Simulation summary

At the G0W0@r2SCAN (with r2SCAN's spin-orbit coupling added) level, In$_7$As$_5$S$_3$ (space group Cm) shows a calculated spin-orbit-corrected G0W0 minimum direct gap of 0.53 eV and a lowest direct bandgap relative to the fundamental bandgap (one-shot GW with spin-orbit interaction) of 0.00 eV.
At the r2SCANh level, SrCN$_2$ (space group I4/mcm) shows an E$_{form}$ of -0.95 eV atom⁻¹. Measurements on SrCN2 (phase not stated) find a formation enthalpy of -72.5 kcal/mol (298 K).